First-principles data

Within r²SCAN, Ti4Ni4In2BiSb (I-4) is found to have a harmonic mean of the directional hole effective masses of 0.876 m_e, a maximum phonon frequency at Γ (simulation cell) of 261.4 cm-1 and an excess enthalpy over a mechanical mixture of I-42d Ti2Ni2InSb and I-42d Ti2Ni2InBi of 0.839 meV/atom. Within LAK, CsLiCdTe2 (I-4m2) is found to have a harmonic mean of the directional hole effective masses of 0.615 m_e. Within r2SCAN+D3(BJ), BeCdGeSO3 (P1) (remark: doubtful) is found to have a harmonic mean of the directional hole effective masses of 2.001 m_e. Within optB88-vdW, Ir4As4Se3S (R3) is found to have a harmonic mean of the directional hole effective masses of 0.485 m_e. LaAg2GaS4 (I-4) was studied in r2SCAN+D3(BJ)-ATM, where its harmonic mean of the directional hole effective masses equals 1.661 m_e. Within TM, Cs2Na2TiTe4 (C222) is found to have a harmonic mean of the directional hole effective masses of 1.026 m_e. Within SCAN+rVV10, KNaCdSe2 (I-4m2) is found to have a harmonic mean of the directional hole effective masses of 0.480 m_e. Within r²SCAN, Be4Zn4S5Se3 (P3m1) is found to have a harmonic mean of the directional hole effective masses of 0.460 m_e. Rb2Li2CaZnSe4 (C222) was studied in SCAN+rVV10, where its harmonic mean of the directional hole effective masses equals 0.951 m_e. Within AM05, Cd3Al3Sb2AsSe3 (Cm) is found to have a harmonic mean of the directional hole effective masses of 0.185 m_e. Be2Ge2PBiAs2 (C2) was studied in SCAN+rVV10 (remark: doubtful: the gap is so narrow that the bands may be inverted), where its harmonic mean of the directional hole effective masses equals 0.136 m_e. Within MVS, RbCsO (F-43m) is found to have a harmonic mean of the directional hole effective masses of 2.842 m_e and a median of the optical transition energies of 6.931 eV. CdZn3STe3 (Amm2) was studied in PBEsol, where its harmonic mean of the directional hole effective masses equals 0.194 m_e, its Voigt–Reuss–Hill shear modulus equals 22.24 GPa, its isotropic Young's modulus in the Voigt–Reuss–Hill (VRH) scheme equals 58.46 GPa, its maximum phonon frequency at Γ (simulation cell) equals 271.8 cm-1, its VRH Poisson's ratio equals 0.315 and its isotropic aggregate VP equals 3.846 km s⁻¹. Al2CS (P-4m2) was studied in TASK, where its harmonic mean of the directional hole effective masses equals 0.540 m_e. Rh2SbAsSe2 (P21) was studied in PBEsol, where its harmonic mean of the directional hole effective masses equals 0.330 m_e, its Voigt–Reuss–Hill shear modulus equals 79.21 GPa, its isotropic Young's modulus in the Voigt–Reuss–Hill (VRH) scheme equals 200.0 GPa, its maximum phonon frequency at Γ (simulation cell) equals 269.6 cm-1, its excess enthalpy over a mechanical mixture of P213 RhSbSe and P213 RhAsSe equals 25.14 meV/atom and its VRH Poisson's ratio equals 0.263. BeCdGe2P4 (I-4) was studied in LMBJ, where its harmonic mean of the directional hole effective masses equals 0.306 m_e. In4Al3P6Bi (Cm) was studied in r²SCAN (remark: doubtful), where its harmonic mean of the directional hole effective masses equals 0.230 m_e. Within LDA, NaK2TlBr4 (Cmmm) is found to have a harmonic mean of the directional hole effective masses of 1.766 m_e and an excess enthalpy over a mechanical mixture of Cmmm NaTl3Br4 and Cmmm NaK3Br4 of -5.515 meV/atom. CdInPSe (R3m) was studied in r²SCAN, where its harmonic mean of the directional hole effective masses equals 0.179 m_e. Within AM05, CsLaTe2O8 (P-3m1) (remark: doubtful) is found to have a harmonic mean of the directional hole effective masses of 2.734 m_e. Within PBEsol, Y2Se3 (P21/m) is found to have a harmonic mean of the directional hole effective masses of 0.670 m_e, a Voigt–Reuss–Hill shear modulus of 19.20 GPa, an isotropic Young's modulus in the Voigt–Reuss–Hill (VRH) scheme of 47.77 GPa, a VRH Poisson's ratio of 0.244 and an isotropic aggregate VP of 3.415 km s⁻¹. Within rVV10, SnGeS2 (Pm) (remark: doubtful: the gap is so narrow that the bands may be inverted) is found to have a harmonic mean of the directional hole effective masses of 0.310 m_e. Within PBEsol, Sr2CdAsSb (Cmc21) is found to have a harmonic mean of the directional hole effective masses of 0.254 m_e, a Voigt–Reuss–Hill shear modulus of 23.61 GPa, an isotropic Young's modulus in the Voigt–Reuss–Hill (VRH) scheme of 59.23 GPa, a VRH Poisson's ratio of 0.255 and an isotropic aggregate VP of 3.674 km s⁻¹. Within TASK, RbNaZn2P2 (P-3m1) is found to have a harmonic mean of the directional hole effective masses of 0.263 m_e. CdHgMg5S7 (R3m) was studied in PBEsol, where its harmonic mean of the directional hole effective masses equals 0.458 m_e, its Voigt–Reuss–Hill shear modulus equals 17.44 GPa, its isotropic Young's modulus in the Voigt–Reuss–Hill (VRH) scheme equals 47.58 GPa, its C11 equals 88.32 GPa and its C12 equals 47.08 GPa. Within TASK, CsInC2S6 (R-3) is found to have a harmonic mean of the directional hole effective masses of 1.555 m_e. GaAl3Sb2As2 (Pmm2) was studied in WC, where its harmonic mean of the directional hole effective masses equals 0.157 m_e, its maximum phonon frequency at Γ (simulation cell) equals 348.1 cm-1 and its excess enthalpy over a mechanical mixture of Pmm2 GaAl3As4 and Pmm2 GaAl3Sb4 equals 30.74 meV/atom. Within PBEsol, Mg2Sc3AlO8 (R-3m) (remark: doubtful) is found to have a harmonic mean of the directional hole effective masses of 1.125 m_e. Within r²SCAN, Ni2ZrTiO6 (R3) is found to have a harmonic mean of the directional hole effective masses of 1.760 m_e, a maximum phonon frequency at Γ (simulation cell) of 677.8 cm-1, a maximum atom-resolved spin moment of 1.674 Bohr magnetons and an excess enthalpy over a mechanical mixture of R-3 NiTiO3 and R-3 NiZrO3 of -0.219 meV/atom. Within N12, LiCdIrH6 (F-43m) is found to have a harmonic mean of the directional hole effective masses of 0.711 m_e, a Voigt–Reuss–Hill shear modulus of 28.26 GPa, an isotropic Young's modulus in the Voigt–Reuss–Hill (VRH) scheme of 74.15 GPa, a C11 of 100.8 GPa and a C12 of 48.23 GPa. Within MS-PBEl, Ag2Cu2TiTe4 (I-42m) is found to have a harmonic mean of the directional hole effective masses of 0.565 m_e. Within PBEsol, Cd2ZnHgTe4 (Pm) is found to have a harmonic mean of the directional hole effective masses of 0.094 m_e, a Voigt–Reuss–Hill shear modulus of 15.42 GPa, an isotropic Young's modulus in the Voigt–Reuss–Hill (VRH) scheme of 41.31 GPa, a maximum phonon frequency at Γ (simulation cell) of 172.9 cm-1, an excess enthalpy over a mechanical mixture of Pmc21 CdHgTe2 and Pmc21 CdZnTe2 of 5.781 meV/atom and a VRH Poisson's ratio of 0.339.